Computed values

When C_{i} in amorphous AlN is calculated with DFT-HSE06 (remark: this method missed its lab check in oxides; a learned potential made the glass), the 1σ site-to-site variation in the vertical trap level above EV, charge state change +3 to +2 is 0.66 eV, the 1σ site-to-site variation in the vertical trap level above EV, charge state change +2 to +1 is 0.43 eV, the 1σ site-to-site variation in the vertical trap level above EV, charge state change +1 to +2 is 0.41 eV, the 1σ site-to-site variation in the vertical trap level above EV, charge state change +1 to 0 is 0.29 eV, the 1σ site-to-site variation in the vertical trap level above EV, charge state change 0 to +1 is 0.43 eV and the 1σ site-to-site variation in the vertical trap level above EV, charge state change -1 to 0 is 0.23 eV.
When Si_{O} in amorphous Ta2O5 is calculated with DFT-HSE06 (remark: this method missed its lab check; a learned potential made the glass), the 1σ site-to-site variation in the vertical trap level above EV, charge state change +1 to +2 is 0.54 eV, the 1σ site-to-site variation in the vertical trap level above EV, charge state change 0 to +1 is 0.30 eV, the 1σ site-to-site variation in the vertical trap level above EV, charge state change -1 to 0 is 0.36 eV and the 1σ site-to-site variation in the vertical trap level above EV, charge state change -2 to -1 is 0.40 eV.